## CaAs2O6 in C2/c
r2SCAN shifted to the HSE06 gap results
n(589 nm) at 21° from the a axis: 1.80
refractive index n_b at 589 nm: 1.84
589 nm refractive index for polarization 23° off the c-axis: 1.86
lab value: CaAs2O6 (P-31m): refractive index = 1.629 (at 589 nm, least principal value)

## PmBr2F in R3m
r2SCAN+rVV10 shifted to the HSE06 gap results
ordinary-ray index of refraction at a wavelength of 589 nm: 1.94
refractive index along the c axis at 589 nm: 1.93

## Ca4ZnO5 in I4
r2SCAN shifted to the HSE06 gap results
ordinary-ray index of refraction at a wavelength of 589 nm: 1.92
refractive index along the c axis at 589 nm: 1.91

## Li2Bi(CO3)(PO4) in P21
r2SCAN shifted to the HSE06 gap results
refractive index n for 589 nm light polarised nearly normal to the b–c plane: 1.76
refractive index n_b at 589 nm: 1.77
589 nm refractive index for polarization 9° off the c-axis: 1.86

## RbHCl2 in R-3m
r2SCAN+rVV10 shifted to the HSE06 gap results
ordinary-ray index of refraction at a wavelength of 589 nm: 1.44
refractive index along the c axis at 589 nm: 1.61

## La2SnCl2 in P-3m1
r2SCAN+rVV10 shifted to the HSE06 gap results
ordinary-ray index of refraction at a wavelength of 589 nm: 2.18
refractive index along the c axis at 589 nm: 4.49

## RbPuSn2Br8 in P-1
r2SCAN+rVV10 shifted to the HSE06 gap results
refractive index n for 589 nm light polarised almost normal to the a–b plane: 1.92
n (λ = 589 nm, E at 5° to b): 1.96
n(589 nm) at 27° from the a axis: 2.00

## V2SiO5 in Fddd
r2SCAN+U shifted to the HSE06 gap results
refractive index along the a axis at 589 nm: 2.06
refractive index n_b at 589 nm: 1.97
refractive index along the c axis at 589 nm: 1.95

## Ca2SbF in Cmce
r2SCAN+rVV10 shifted to the HSE06 gap results
refractive index along the a axis at 589 nm: 3.31
refractive index n_b at 589 nm: 2.80
refractive index along the c axis at 589 nm: 3.45

## C5H9N2O8Y in C2221
r2SCAN+rVV10 shifted to the HSE06 gap results
refractive index along the a axis at 589 nm: 1.61
refractive index n_b at 589 nm: 1.63
refractive index along the c axis at 589 nm: 1.57

## C16H10Br2F4N2 in P-1
r2SCAN+rVV10 shifted to the HSE06 gap results
refractive index n for 589 nm light polarised nearly normal to the b–c plane: 1.64
n (λ = 589 nm, E at 5° to b): 1.82
refractive index n for 589 nm light polarised almost normal to the a–b plane: 2.03

## K2TaPN4 in I-4
r2SCAN shifted to the HSE06 gap results
ordinary-ray index of refraction at a wavelength of 589 nm: 2.19
refractive index along the c axis at 589 nm: 2.17